| compound | functional | remark | thermochemical reaction threshold ΔE(0 K) [eV] |
|---|---|---|---|
| gas-phase DEA reaction CHFClBr + e⁻ → CFClBr + H⁻ | ωB97M-V//ωB97X-D3(BJ) | not checked against measurements | 3.36 |